Calculated properties

| Formula | Case | Theory | Force pulling the SiO back (at 64.47 fs) [eV/Å] | Force pulling the SiO back (at 81.25 fs) [eV/Å] | Force pulling the SiO back (at 103.75 fs) [eV/Å] | Force pulling the SiO back (at 129.25 fs) [eV/Å] | Force pulling the SiO back (at 159.11 fs) [eV/Å] | Force pulling the SiO back (at 191.71 fs) [eV/Å] |
|---|---|---|---|---|---|---|---|---|
| Si$_{0.5}$Ge$_{0.5}$(100)-(2 × 1) with singly H-capped dimer atoms and 13.1 × 10¹⁴ cm⁻² of added O | recoil ejection of SiO from the surface, kick along the outward normal to the group SiO as a whole with ligands that it shared with its neighbours, which has 3 Si-O and 1 O-Si bonds to the surface and whose Si lies 4.83 Å below the highest atom, 1.22 nm² cell at 0 K, one trajectory after a recoil of 22.4 eV | r²SCAN molecular dynamics | 3.15 | 1.71 | 0.33 | 0.48 | -0.37 | 0.04 |